Computed values

Compound; Space group; System; Functional; Remark; Electron affinity [eV]; observed
ordered Cd0.8Hg0.2Te; Cm; (010) face, 6.9 Å thin film; WC; -; 3.72; -
AsB3P2; P3m1; (11-20) face, 6.5 Å thin film; DFT (PBEsol); -; 5.11; -
MnO2; Fd-3m; (001) surface, 8.0 Å film; hybrid DFT (HSE06); not the ground state; 4.75; MnO2 (β, P42/mnm): electron affinity = 5.29 eV (pyrolytic, n-type, high vacuum after heat treatment)
MgSSe3Zn3; P3m1; (11-20) face, 9.9 Å thin film; DFT (PBEsol); -; 3.68; -
AuBiO2; -; thin film exposing the (001) face, film thickness ~12 Å, plane indexed on the ordered lattice; hybrid DFT (HSE06); -; 2.98; -
ordered In0.5Al0.5Bi; I-42d; (110) face, 7.0 Å thin film; rev-vdW-DF2; -; 4.43; -
Ga2InSeTe2; Cm; 2D sheet, layer number N = 1; HSE06+D3; -; 3.41; -
LiScSi2O6; C2/c; (001) surface, 10.1 Å film; MS-PBEl; -; 2.45; -
Mg3O6W; P2_1/c; (001) face, 11.3 Å thin film; N12-SX; -; 2.02; -
BiSbSeTe2; Cm; 2D sheet, layer number N = 1; r²SCAN+D3(BJ); doubtful; 4.66; -
MgS3Te2Zn4; R3m; (11-20) face, 4.0 Å thin film; DFT (r2SCAN); -; 2.84; -
F2OPt; Pca2_1; 2D sheet, layer number N = 1; GAM; -; 8.26; -
Ag2S3; Fdd2; (100) surface, 15.0 Å film; mBEEF; -; 4.40; -
NaO2Cl; C2/c; (010) surface, 12.9 Å film; HISS; -; 0.77; -
F6MgMn2; R-3; (0001) face, 10.1 Å thin film; HSE12; -; 2.54; -
HgSbP; P3m1; (11-20) surface, 3.8 Å film; DFT (PBEsol); -; 4.11; -